Calculated properties

HSE06 at r2SCAN's lattice run on w-aluminium nitride, hydrogen–lithium complex (H_i–Li_Al), charge state +1, Cs symmetry (remark: the ground state's spin is unsure) finished: length of the defect's H-N bond = 1.018 angstrom, H···A distance (A = nearest acceptor faced by the defect H, here N) = 2.338 angstrom, length of the defect's Li-H bond = 1.910 angstrom